Simulation summary

Q: What does PET-OMat-S (machine-learned potential) give for orthorhombic Ge1 O5 W1 in Amm2?
A: The shear modulus (VRH average) is 78.39 GPa, the Hill Young's modulus EH is 203.1 GPa, the highest zone-center phonon frequency of the computed cell is 914.1 cm-1, the ν_VRH is 0.295, the polycrystalline longitudinal sound velocity is 6.636 km/s and the S-wave velocity of the polycrystalline material is 3.575 km/s.

Q: What does r²SCAN give for cubic ThPt₂ intermetallic in Fd3̄m (on the lattice of ThIr2) (remark: doubtful: differences from other cells or methods may come from unequal k-meshes, smearings or other settings)?
A: The shear modulus (VRH average) is 88.88 GPa, the Hill Young's modulus EH is 236.4 GPa, the single-crystal elastic constant C11 is 327.0 GPa, the single-crystal elastic constant C12 is 184.0 GPa and the single-crystal elastic constant C44 is 102.8 GPa.